Calculated properties

crystal & space group & case & method & remark & result \\
\hline
(111) L12 hafnium trialuminide surface & Pm3̄m, no. 221 & t_film = 21.1 Å & PBE & doubtful: it includes the strain energy of another functional's geometry & surface energy 0.94 J m⁻² \\
Hf3TiO8 & I-42m & - & PET-OMat-S+D3(BJ) (machine-learned potential) & - & volume 10.9 Å^3/atom \\